Calculated properties

Formula	Space group	System	Theory	Remark	Result
Cu2HgSiTe3S	Cm, #8	free carriers (electrons)	r²SCAN+SOC	The undoped crystal's own electrons and holes change the coefficient by 10 μV/K or more up to 10¹⁹ per cm³ at 600 K and up to 10¹⁹ at 900 K, and the second set's often at heavier doping and lower temperature too. Those values hang on the gap, and on giving electrons and holes the same relaxation time. r2SCAN usually makes a gap too narrow. HSE06 gives these bands a gap of 0.70 eV	Seebeck coefficient at 900 K (doping 1e+18 per cm³) -85 μV/K; Seebeck coefficient at 900 K (doping 1e+19 per cm³) -151 μV/K; Seebeck coefficient at 900 K (doping 1e+20 per cm³) -134 μV/K
TlFeBr3	Pnma, #62	-	r²SCAN+U+rVV10	without LO-TO splitting	top optical phonon 227 cm⁻¹